Crystal	Theory	Remark	Result
gas-phase reaction RuF5 → RuF4 + F	ωB97M-V//PBE0-D3(BJ)	not checked against measurements	bond dissociation enthalpy at 298 K 243.8 kJ/mol; Gibbs energy of reaction at 298 K and 1 bar 202 kJ/mol; Gibbs energy of reaction at 500 K and 1 bar 173 kJ/mol; Gibbs energy of reaction at 700 K and 1 bar 145 kJ/mol
the gas-phase reaction AlH3(C2H4) → AlH3 + C2H4	ωB97M(2)//PBE0-D3(BJ)	this method missed its lab check	bond dissociation enthalpy at 298 K 42.0 kJ/mol
gas-phase reaction ZrCpF3 → ZrCpF2 + F	r2SCAN-D4//PBE0-D3(BJ)	not checked against measurements	bond dissociation enthalpy at 298 K 626.0 kJ/mol
gas-phase reaction Nb(OtBu)5 → Nb(OtBu)4 + OtBu	r2SCAN-D4//PBE0-D3(BJ)	not checked against measurements	bond dissociation enthalpy at 298 K 346.2 kJ/mol